r2SCAN+rVV10 run on CsBiSb (space group C2/m) finished: principal EFG component V_zz at Sb = -44.42 10²¹ V/m², Sb quadrupolar asymmetry parameter η_Q = 0.33, position of the highest-frequency Sb-121 NQR line = 171.4 MHz
r2SCAN run on NiGa₅ (space group I4/mcm) finished: magnetic moment = 0.00 μB per atom
HSE06 run on ordered Cd₀.₅Zn₀.₅GeP₂ (space group I4̄) finished: atomic volume = 21.3 Å3/atom
r2SCAN run on CsSb₃O₄Br₂ (space group Amm2) finished: magnetic moment = 0.00 μB per atom
r2SCAN+D4 run on CdAtIO6 (space group P212121) finished: atomic volume = 15.3 Å3/atom
r2SCAN+rVV10 run on RbBaScBr₆ (space group P2₁) finished: volumetric mass density = 4.18 g/cm³, energy above the convex hull of competing phases = -4 meV/atom, cohesive energy (E_coh) = 3.99 eV atom⁻¹
r2SCAN+rVV10 run on NaLiS (space group Pnma) finished: atomic volume = 16.8 Å3/atom
r2SCAN+D4 run on W3MoSe4S4 (space group P-6m2) finished: atomic volume = 19.5 Å3/atom